DFT results

Q: What does r²SCAN with half a core hole give for an O atom (neighbours Zn at 1.91 Å (which has 4 O), Zn at 2.01 Å (4 O), In at 2.30 Å (6 O)) in indium zinc oxide (amorphous, 2 In per 1 Zn) (defect-free, quenched sample 5, 1 eV broadening, energy scale calibrated to ZnO's measured peak) (remark: such values missed their lab check; a learned potential made the glass)?
A: The oxygen K-edge XAS onset (0.25 Mb cross-section threshold) is 530.99 eV, the O K-edge XAS centroid (528–548 eV) is 537.98 eV, the O K-edge XAS peak position (1st of 3 peaks) is 533.9 eV, the O K-edge XAS peak position (peak 2 of 3) is 536.3 eV and the energy of the 3rd of 3 peaks in the O K-edge XAS spectrum is 543.4 eV.

Q: What does r²SCAN with a full core hole give for an O atom (of a hydroxyl; neighbours Ga at 1.85 Å (which has 4 O), Ga at 1.87 Å (4 O); H at 1.053 Å; 1.05 Å from the defect) at interstitial H (charge +1; as a hydroxyl; nearest metals Ga at 2.2 Å, Ga at 2.4 Å, Ga at 2.6 Å, Ga at 3.1 Å and Zn at 3.3 Å) in gallium zinc oxide (amorphous, 2 Ga per 1 Zn) (1 eV broadening, energy scale calibrated to ZnO's measured peak) (remark: such values missed their lab check; a learned potential made the glass)?
A: The oxygen K-edge XAS onset (0.25 Mb cross-section threshold) is 533.86 eV, the O K-edge XAS centroid (528–548 eV) is 539.89 eV, the O K-edge XAS peak position (1st of 2 peaks) is 536.6 eV and the O K-edge XAS peak position (peak 2 of 2) is 540.1 eV.